We ran DFT (r2SCAN) on Ba₂Pd₆GaBi in C2/m and found that its N(EF) is 0.46 per eV per atom. When SrCa₂SbO₆ in P1 is calculated with DFT (r2SCAN), the energy above the ground-state hull is 125 meV per atom, the atomisation energy per atom is 5.01 eV/atom, the calculated density is 4.35 g/cm^3 and the formation energy E_f calculated with spin–orbit coupling (SOC) is -2.455 eV/atom. When Sr3ScAl2O8 in C2/c is calculated with DFT (r2SCAN), the average atomic basin volume of strontium from Bader analysis is 16.8 Å^3, the average atomic basin volume of scandium from Bader analysis is 8.2 Å^3, the average atomic basin volume of aluminum from Bader analysis is 3.5 Å^3 and the average atomic basin volume of oxygen from Bader analysis is 15.9 Å^3. When Rb₃CeAc₂S₆ in C2/m is calculated with r²SCAN+rVV10, the magnetic polarization J is 0.031 T. When SrNbP in P4/nmm is calculated with r²SCAN+rVV10, the magnitude of CQ(Nb) is 24.3 MHz, the highest Nb NQR frequency is 4.06 MHz, the principal EFG component Vzz at the P site is -1.14 ×10²¹ V/m² and the asymmetry parameter of the electric field gradient at P is 0.00. When CsPu₂Cl₆ in C2/m is calculated with r²SCAN+rVV10, the magnetic polarization J is 0.39 T. We ran DFT (r2SCAN) on AcFePdH₆ in P-6m2 and found that its mean atomic volume is 10.0 Å³/atom. We ran DFT (r2SCAN) on HfZr4C5 in I4/mmm (remark: metallic, and in good metals electrons carry most of the heat) and found that its electronic thermal conductivity κe at 300 K estimated using the Wiedemann-Franz law is 39 W/(m·K), its bulk modulus divided by modulus of rigidity is 1.32, its longitudinal wave velocity is 7.78 km/s, its transverse sound velocity is 4.78 km/s, its mean sound velocity vm is 5.27 km/s, its Debye temperature is 668 K and its lower limit of lattice thermal conductivity is 1.7 W/(m·K).